Simulation summary

| formula | symmetry | case | lab value | functional | remark | result |
|---|---|---|---|---|---|---|
| Mg₃ZnSe₂Te₂ | R3m, No. 160 | - | - | PET-OMat-S (machine-learned potential) | - | cell volume per atom 29.5 Å³/atom |
| 2H-tungsten ditelluride | - | at 3 GPa | - | r2SCAN+rVV10 | doubtful | reciprocal of the direction-averaged inverse hole effective mass 1.087 m₀ |
| Cr₂Pd₃Pt₅ | Pm, No. 6 | spins ferromagnetic | - | HSE06 | doubtful: the cell isn't fully relaxed | net magnetization 0.64 μ_B/atom |
| SnGe | Pmma, No. 51 | - | - | PBEsol | - | bulk modulus B 52 GPa |
| MgPb₃S₂Se₂ | R3m, No. 160 | - | - | r²SCAN | - | formation energy per atom -0.85 eV per atom |
| Li₂HgSiSSe₃ | Cm, No. 8 | - | - | HSE06 | - | formation energy per atom -0.87 eV per atom |
| Zr2Pd2Sn | P4/mbm | - | - | BLYP | - | calculated bandgap 0.00 eV |
| rock-salt cesium fluoride | - | - | static permittivity = 8.08 (NaCl structure, 300 K, 500 Hz to 20 MHz) | PBEsol | - | static dielectric constant 10.1 |
| CaY₂Au₂AgIn₃ | Ima2, No. 46 | - | - | r2SCAN+rVV10+SOC | doubtful: it includes the strain energy of another functional's geometry | formation energy per atom -0.76 eV per atom |
| BaSrNiVO6 | F-43m | - | - | PET-OMat-S (machine-learned potential) | - | cell volume per atom 12.6 Å³/atom |
| Pb₄Hf₃O₁₀ | I4/mmm, No. 139 | on the lattice of Ba4Hf3O10 | - | r²SCAN | - | average electron effective mass 0.42 m₀ |
| GeSi₁₃ | Cm, No. 8 | +0.8% uniaxial strain along [010] | - | PET-OMAD-S (machine-learned potential) | - | strain energy Es 0.469 meV atom⁻¹; longitudinal stress in uniaxial tension (+) or compression (−) 0.971 GPa |
| Hf₂TiMoN₂ | Amm2, No. 38 | - | - | r²SCAN | - | cell volume per atom 13.7 Å³/atom |
| La₅Sn₂O₁₂ | C2/m, No. 12 | - | - | SevenNet-0 (machine-learned potential) | without LO-TO splitting | highest optical phonon frequency at Γ 579 cm-1 |
| ZrNb₂MoB₄ | R3̄m, No. 166 | - | - | PET-OMAD-S (machine-learned potential) | - | bulk modulus B 197 GPa |
| TaW2Co | Fm-3m | - | - | r²SCAN | not the ground state | formation energy per atom 0.26 eV per atom |